DFT results

| Formula | Space group | Theory | Refractive index at 589 nm (at 20° from b) | Refractive index at 589 nm (at 32° from c) | Refractive index at 589 nm (at 11° from a) |
|---|---|---|---|---|---|
| SnCu2TlCl8 | No. 2 | r²SCAN+rVV10 shifted to the HSE06 gap | 1.76 | 1.83 | 1.99 |